Simulation summary

compound  space group  functional  C13 [GPa]  C33 [GPa]  C44 [GPa]  Hill-averaged Poisson ratio  longitudinal wave velocity of the polycrystalline aggregate [km s⁻¹]  polycrystalline shear wave velocity [km s⁻¹]
tetragonal Ir2NiGa  P4/mmm, No. 123  DFT (PBEsol)  248.0  337.1  176.3  0.350  4.929  2.367